Compound & Case & Theory & Remark & Quadrupole coupling C_Q of ¹⁷O [MHz] & Field-gradient asymmetry η \\
\hline
amorphous InGaZnO$_4$ & O atom (bonded to 1 In, 1 Ga and 1 Zn; to 1 In, 1 Ga and 2 Zn without the defect; 3.60 Å from the defect) at an O vacancy holding one H (charge +1; as H on metal; the missing O was bonded to 1 Ga and 2 Zn; nearest metals Zn at 1.9 Å, Zn at 2.1 Å, Ga at 2.1 Å, Zn at 2.8 Å and In at 3.3 Å) & r2SCAN & such values missed their lab check; a learned potential made the glass; includes a lasting rearrangement of the glass & 5.57 & 0.17 \\